DFT results

Calculations on a C atom (in C5HF6O2; bonded to H and 2 C) of reacted hexafluoroacetylacetone (enol) (split into C5HF6O2 (on Cu) and H (on O)) on clean Cu<sub>2</sub>O(111) (at a coverage of 0.81/nm²) with r2SCAN ΔSCF on r2SCAN+rVV10 geometries (remark: its lab check passed, but had no case like this; another termination may be more stable; the surface is metastable, as it has a lower form; includes a rearrangement of the slab; other products may be lower; less sure, as electrons probably drifted into a level that the hole pulls down) yield a BE(C 1s) relative to E<sub>vac</sub> of the surface prior to adsorption (single-line experimental calibration) of 289.68 eV.